Computed values

- tetragonal V$_{2}$Sn in I4/mmm, No. 139: PBEsol+DMFT maximum PM-phase persistent d-shell moment 0.256 μB, max. instantaneous d moment 1.929 μB, m*/m$_{band}$ 1.351
- rock-salt HgS: rev-vdW-DF2 bulk modulus 74 GPa [lab value: HgS (phase not stated): bulk modulus 68.6 GPa]
- tetragonal Mn$_{2}$Ru$_{4}$SiGe in P4/mmm, No. 123: SevenNet-0 (machine-learned potential) Hill shear modulus 46.31 GPa, Hill Young's modulus E$_{H}$ 130.8 GPa, second-order elastic constant C$_{11}$ 311.5 GPa, second-order elastic constant C$_{12}$ 200.6 GPa, second-order elastic constant C$_{13}$ 222.0 GPa, second-order elastic constant C$_{33}$ 312.9 GPa
- tetragonal AuCu$_{3}$ in P4/nmm, No. 129: r²SCAN formation energy 0.0 eV per atom [lab value: AuCu3 (phase not stated): formation enthalpy -27.5 kJ/mol (298 K)]
- hexagonal PtAl$_{3}$ in P6$_{3}$/mmc, No. 194: SCAN (remark: doubtful: it includes the strain energy of another functional's geometry) formation energy -0.7 eV per atom
- tetragonal Pt$_{5}$Cu$_{3}$ in P4/mmm, No. 123: r²SCAN formation energy -0.1 eV per atom
- InGaAl2P2SbAs in Cm, -3% biaxial strain in the (010) plane: GGA-PBEsol (remark: doubtful: the gap is so narrow that the bands may be inverted) m$_{e}$* 0.31 m_e
- ZrTiO4 in P-421m, +1% uniaxial strain along [001]: PET-OMat-S (machine-learned potential) V/N 12 Å³ per atom
- tetragonal Hf$_{2}$VIn in P4/mmm, No. 123: MACE-MPA-0 (machine-learned potential) formation energy -0.1 eV per atom
- TiPdGe in P-62m, +1.6% uniaxial strain along [0001]: HSE06 mean density of states in a window of roughly ±0.2 eV centred on E$_{F}$ 0.265 states/eV per atom, strain energy 1.589 meV/atom, σ (uniaxial, tension positive) 1.929 GPa
- monoclinic Cu$_{2}$HgGeSe$_{2}$Te$_{2}$ in C2, No. 5: GGA-PBEsol total energy with respect to the Fmm2-ordered phase 0.151 meV/atom
- HfTiNbPb in P4mm: HSE06 bulk modulus 125 GPa
- palmierite-type Sr$_{3}$V$_{2}$O$_{8}$: DD-PBE0 theoretical band gap 6.1 eV [lab value: optical gap 3.85 eV (rhombohedral, fundamental absorption boundary, optical absorption)]
- hexagonal ZnSe in P6$_{3}$mc, No. 186: GGA-PBEsol theoretical lowest direct bandgap 1.247 eV [lab value: ZnSe (cubic, F-43m): band gap 2.8 eV]
- Sn4Te5S in C2/m: GGA-PBEsol formation energy -0.2 eV per atom
- MoNbSeTe3 in P3m1, on the lattice of MoVSeTe3: rVV10 average nearest-neighbor distance ⟨d$_{NN}$⟩ 2.723 Å, mean Nb-site bond distance (CN = 6) 2.728 Å
- monoclinic Hf$_{8}$Ni$_{4}$As$_{3}$P in Cm, No. 8: GGA-PBEsol theoretical band gap 0.0 eV
- trigonal Hf$_{3}$NbC$_{2}$Si$_{2}$ in P-3m1, No. 164, ordered P-3m1 structure with 17% unlike-atom pairs: r²SCAN mean density of states in a window of roughly ±0.4 eV centred on E$_{F}$ 0.394 states/eV per atom, total energy with respect to the P3m1-ordered phase 0.648 meV/atom
- orthorhombic Cr$_{3}$Fe in Cmcm, No. 63: MVS (remark: doubtful) spin polarisation of the electronic states near the Fermi level -1.60 %, maximum local spin moment 3.080 μB
- Sc5PdIn4 in P4/mmm: r²SCAN theoretical band gap 0.0 eV
- CBrN in Pmmn, +0.8% biaxial strain in the (010) plane: rVV10 strain energy 0.382 meV/atom, mean in-plane stress σ$_{∥}$ (positive = tensile) 0.347 GPa
- hexagonal Hf$_{2}$CAs in P6$_{3}$/mmc, No. 194, biaxial ε$_{∥}$ = +1%, (0001) plane: PBEsol+SOC theoretical band gap 0.0 eV
- Cd6Co in R-3: HSE12s theoretical band gap 0.0 eV
- rhombohedral BiNiO$_{3}$ in R-3c, No. 167: WC formation energy -1.0 eV per atom